When RbPdSn3 (P63/mmc, No. 194) is calculated with r2SCAN+rVV10, the density is 6.87 g/cm3, the cohesive energy per atom is 3.36 eV/atom and the total DOS at the Fermi energy is 0.39 per eV per atom.
We ran optB86b-vdW on PI3·H2O (Cm) and found that its density is 3.92 g/cm3.